{"compound": "first-order saddle point on the gas-phase ligand-exchange pathway from BBr3 + SiH3N(CH3)2 to BBr2N(CH3)2 + SiH3Br", "system": "on the singlet potential energy surface", "method": "ωB97X-D3(BJ)", "abs(ν_imag) [cm⁻¹]": 164, "net charge of the first reactant fragment from Hirshfeld population analysis [e]": -0.08}